First-principles data

* aqueous oxidation of the Si-B bond of SiH2(OH)-BH3⁻ (a cluster model of boron-doped silicon) by H2SO5, stepwise oxidation by 1 molar preassociated etchant with 3 added explicit waters: ωB97M-V/C-PCM//B3LYP-D4 (remark: this method missed its lab check) ΔG(separated reactants → product complex) at 25 °C -502.1 kJ mol⁻¹
* Si–N bond scission by aqueous HF/HCl in the SiN_x model cluster Si(NH2)(OH)2-N(SiH3)2, reactants plus 3 explicit H2O, preformed etchant complex conc. 1 M, associative mechanism: r2SCAN-D4/SMD//B3LYP-D4 (remark: this method missed its lab check) ΔG(separated reactants → product complex) at 25 °C -84.2 kJ mol⁻¹
* cleavage of the Ga–As bond by H3PO4 in water for the Ga(OH)2(H2O)-AsH2 cluster model of GaAs, 4 added explicit waters, c(etchant) = 1 mol/L, via initial addition of the new group to the metal: r2SCAN-D4/SMD//B3LYP-D4 (remark: this method missed its lab check; includes the metal's uptake of water; the metal may hold too few waters) ΔG(separated reactants → product complex) at 25 °C -27.6 kJ mol⁻¹
* reaction of HF with Ge(OH)3–OSiH3 (model compound for oxidized SiGe) that cleaves the Ge–O linkage in aqueous solution, 1 M etchant, 6 more waters treated explicitly, associative channel: PBE0-D3(BJ)/SMD//B3LYP-D4 (remark: this method missed its lab check) ΔG(separated reactants → product complex) at 25 °C 21.2 kJ mol⁻¹
* the aqueous cleavage of the Sc-O bond of Sc(OH)2(H2O)-OSc(OH)2(H2O) (a cluster model of Sc2O3) by OH⁻, 3 further explicit waters, etchant at 1 mol/L, hydrolysis: LC-ωPBE-D3(BJ)/SMD//B3LYP-D4 (remark: this method missed its lab check; includes the metal's uptake of water; the metal may hold too few waters; forms with a further bridge, which can be much lower, were left out) ΔG(separated reactants → product complex) at 25 °C -51.9 kJ mol⁻¹
* cleavage of the Si–O bond by HF in water for the Si(OH)2F-OSiH3 cluster model of SiO2, 1 M etchant, 6 more waters treated explicitly, associative channel: r2SCAN-D4/SMD//B3LYP-D4 (remark: this method missed its lab check) ΔG(separated reactants → product complex) at 25 °C 11.4 kJ mol⁻¹
* Ga–O bond cleavage in GaF2(H2O)-OGa(OH)2(H2O) (a cluster model of Ga2O3) by HF together with H3O⁺ in aqueous solution, 1 M pre-complexed etchant, +3 explicit H2O, new metal-ligand bond forms first: PBE0-D3(BJ)/SMD//B3LYP-D4 (remark: this method missed its lab check; includes the metal's uptake of water; the metal may hold too few waters; forms with a further bridge, which can be much lower, were left out) ΔG(separated reactants → product complex) at 25 °C -37.9 kJ mol⁻¹
* aqueous oxidation of the Si-H bond of Si(CH3)3-H (a cluster model of hydrogen-rich SiC or SiCO) by HO2⁻, 1 M etchant, +3 explicit H2O, multi-step oxidation: LC-ωPBE-D3(BJ)/SMD//B3LYP-D4 (remark: this method missed its lab check) ΔG(separated reactants → product complex) at 25 °C -425.7 kJ mol⁻¹
* Sn–O bond rupture of the Sn(OH)3–OIn(OH)2(H2O) cluster by water-solvated OH⁻ (model for oxides of In, Ga, Zn or Sn, as in IGZO or ITO), 3 extra explicit H2O, [etchant] = 1 M, hydrolysis pathway: PBE0-D3(BJ)/SMD//B3LYP-D4 (remark: this method missed its lab check; includes the metal's uptake of water; the metal may hold too few waters; forms with a further bridge, which can be much lower, were left out) ΔG(separated reactants → product complex) at 25 °C -82.6 kJ mol⁻¹
* hydrolytic cleavage of the Si-P linkage of Si(OH)3-PH2 in water (cluster model of P-doped Si), associative pathway in pure water, 3 extra explicit H2O: DLPNO-CCSD(T)/CBS//B3LYP-D4 plus ωB97M-V/SMD solvation (remark: this method missed its lab check) ΔG(separated reactants → product complex) at 25 °C -70.3 kJ mol⁻¹
* aqueous cleavage of the Si-O bond of Si(OH)-O at a corner of the cube Si8O12, whose other corners bear H (a cluster model of SiO2) by H3PO4, 1 M etchant, 3 more waters treated explicitly, associative channel: ωB97M-V/SMD//B3LYP-D4 (remark: this method missed its lab check) ΔG(separated reactants → product complex) at 25 °C 26.1 kJ mol⁻¹
* aqueous cleavage of the Si-Si bond of Si(NH2)3-SiH3 (a cluster model of silicon-rich nitride) by OH⁻, 1 M etchant, 3 more waters treated explicitly, associative channel: ωB97M-V/C-PCM//B3LYP-D4 (remark: this method missed its lab check) ΔG(separated reactants → product complex) at 25 °C -95.9 kJ mol⁻¹
* B(OH)2-OSi(OH)3 + HF reaction in water (B–O cleavage, borosilicate glass cluster model), 1 M etchant, 6 more waters treated explicitly, associative channel: r2SCAN-D4/SMD//B3LYP-D4 (remark: this method missed its lab check) ΔG(separated reactants → product complex) at 25 °C 9.8 kJ mol⁻¹
* aqueous Si(OSiH3)2(OH)-OH + H2PO4⁻ reaction (Si–O cleavage, SiO2 cluster model), 1 M etchant, 3 more waters treated explicitly, associative channel: PBE0-D3(BJ)/SMD//B3LYP-D4 (remark: this method missed its lab check) ΔG(separated reactants → product complex) at 25 °C 0.7 kJ mol⁻¹
* aqueous cleavage of the Si-F bond of Si(OH)3-F by water (helped by F⁻), 1 M etchant, 3 more waters treated explicitly, associative channel: ωB97M-V/C-PCM//B3LYP-D4 (remark: this method missed its lab check) ΔG(separated reactants → product complex) at 25 °C 1.6 kJ mol⁻¹
* scission of the Si-N bond of Si(NHSiH3)F2-NHSiH3 (a Si3N4 model cluster) by H2PO4⁻ in aqueous solution, 1 M etchant, 3 more waters treated explicitly, associative channel: r2SCAN-D4/SMD//B3LYP-D4 (remark: this method missed its lab check) ΔG(separated reactants → product complex) at 25 °C -42.8 kJ mol⁻¹